Simulation summary

reactant complex of the gas-phase ligand exchange Ir(EtCp)(CO)2 + AlH3 → IrH(CO)2 + AlH2(EtCp), calculated as a singlet by ωB97X-D3(BJ) -> Al-C distance (bond that the reaction forms) 3.14 Å, Al-C Mayer bond order (bond that the reaction forms) 0.07
Al(CH3)ClF + HF → AlClF2 + CH4 (gas-phase protonolysis) by ωB97X-D3(BJ) -> Al-C distance (reacting bond in the first reactant) 1.92 Å, Al-C Mayer bond order (reacting bond in the first reactant) 1.13, Hirshfeld charge on the Al in the first reactant 0.64 e, H-F distance (reacting bond in the second reactant) 0.93 Å, H-F Mayer bond order (reacting bond in the second reactant) 0.97
intermediate of the gas-phase ligand exchange TaH3Cp2 + AlCl3 → TaH3CpCl + AlCpCl2, singlet state, old and new bonds both present by ωB97X-D3(BJ) -> Al-C distance (bond that the reaction forms) 2.42 Å, Al-C Mayer bond order (bond that the reaction forms) 0.67
Al(CH3)Cl2···BCl2CH3 product complex formed by gas-phase ligand exchange between Al(CH3)2Cl and BCl3, calculated as a singlet by ωB97X-D3(BJ) -> Al-C distance (bond that the reaction breaks) 3.77 Å, Al-C Mayer bond order (bond that the reaction breaks) 0.00, B-Cl distance (bond that the reaction breaks) 2.01 Å, B-Cl Mayer bond order (bond that the reaction breaks) 0.72, Al-Cl distance (bond that the reaction forms) 2.26 Å, Al-Cl Mayer bond order (bond that the reaction forms) 0.69
gas-phase ligand-exchange TS for Ti(CH3)Cl3 + Al(C2H5)3 → Ti(C2H5)Cl3 + Al(C2H5)2(CH3), S = 0 pathway, step 2 of 2 by ωB97X-D3(BJ) -> Al-C distance (bond that the reaction forms) 1.97 Å, Al-C Mayer bond order (bond that the reaction forms) 1.03
transition state of the gas-phase ligand exchange Ru(MeCp)2 + AlCl3 → Ru(MeCp)Cl + Al(MeCp)Cl2, S = 0 pathway, step 1 of 2 by ωB97X-D3(BJ) -> Al-C distance (bond that the reaction forms) 2.02 Å, Al-C Mayer bond order (bond that the reaction forms) 0.74
transition state of the gas-phase protolysis Al(CH3CH(CH3)O)(CH3O)(CH3) + CH3OH → Al(CH3CH(CH3)O)(CH3O)2 + CH4, singlet pathway by ωB97X-D3(BJ) -> Al-C distance (breaking bond) 2.12 Å, Al-C Mayer bond order (breaking bond) 0.70, H-O distance (breaking bond) 1.20 Å, H-O Mayer bond order (breaking bond) 0.45, Al-O distance (forming bond) 1.84 Å, Al-O Mayer bond order (forming bond) 0.68
an intermediate of the gas-phase ligand exchange Ru(MeCp)2 + Al(CH3)3 → Ru(MeCp)(CH3) + Al(MeCp)(CH3)2, singlet, with both the old and the new bonds by ωB97X-D3(BJ) -> Al-C distance (bond that the reaction forms) 2.23 Å, Al-C Mayer bond order (bond that the reaction forms) 0.64